orthorhombic GeNCl (space group Pmmn)
functional: r2SCAN
ion-clamped dielectric constant: 4.74

Ni2InSb (space group Pmma)
functional: r2SCAN
ΔHf: -0.20 eV atom⁻¹

Na2TeO3 (space group Cc)
functional: r2SCAN
ΔHf: -1.57 eV atom⁻¹
lab value: Na2TeO3 (P21/c): formation enthalpy -1003 kJ/mol, or -1.733 eV/atom

CaCu5-type LaCu5 (space group P6/mmm)
functional: r2SCAN+rVV10, from the Fermi surface
direction-averaged plasma frequency: 5.06 eV

rhombohedral KNaH2 (space group R-3m)
functional: r2SCAN+rVV10
ΔHf: -0.27 eV atom⁻¹

hexagonal Nb2SnB (space group P63/mmc)
functional: PET-OMAD
thermal pressure coefficient at 300 K from a machine-learning potential: 2.98 MPa/K

monoclinic ScTaS4 (space group P2/c)
functional: r2SCAN+rVV10
ΔHf: -1.55 eV atom⁻¹

tetragonal KLaO2 (space group P4/nmm)
functional: r2SCAN, of the electrons alone
birefringence: 0.017
refractive index (RI): 1.717

LiReO4·H2O (space group P-1)
functional: r2SCAN
magnetic moment per atom: 0.00 μB/atom

rhombohedral Ca3B2N4 (space group R-3m)
functional: a learned potential, harmonic, on a structure that the potential relaxed and DFT didn't
minimum optical mode frequency at Γ from a machine-learning force field (MLFF, imaginary modes negative): 86 cm-1
maximum phonon frequency at Γ from a machine-learned interatomic potential (no NAC): 1760 cm-1
lowest phonon frequency at cell-doubling wavevectors from a machine-learning potential (negative if imaginary): 66 cm-1
frequency of the most unstable phonon mode with a machine-learned interatomic potential (negative, or 0 if all modes are stable): 0 cm-1
MLIP maximum phonon frequency: 1829 cm-1
first moment of the normalised phonon DOS from a machine-learned potential: 467 cm-1

BaSrCa2Te4 (space group P63/mmc)
functional: r2SCAN+rVV10, averaged at 300 K
⟨mh*⟩: 0.45 m_e

monoclinic La3GeI5 (space group P21/m)
functional: HSE06+D3
V/N: 38.0 Å^3/atom

8H-ZnS (space group P63mc)
functional: r2SCAN
ρ: 4.13 g cm⁻³
energy above the convex hull of competing phases: -599 meV/atom
E_coh per atom: 3.19 eV atom⁻¹
lab value: ZnS (phase not stated): density 4.088 g/cm³ (single crystal, 300 K); ZnS (sphalerite, F-43m): cohesive energy 3.17 eV per atom

cubic Au3NbTe4 (space group P-43m), temperature: 300, bands: hse06, carriers: electrons, doping: 19
functional: phonons at Γ and the response to a field (r2SCAN)
εs (AMSET input): 10.6
effective polar-optical-phonon (POP) energy: 10 meV

rhombohedral KNaMg2H3F3 (space group R-3m)
functional: HSE06
calculated energy gap: 5.84 eV

NaTl2VO4 (space group Imm2)
functional: r2SCAN
calculated energy gap: 3.00 eV